DFT results

Pm-3n Mo3Ga (111)/P6_3/mmc CrSb (0001) junction / r²SCAN+rVV10 / ideal work of separation: 4.07 J m⁻² / minimum distance across the interface d_min: 2.58 Å / contact potential: 0.847 eV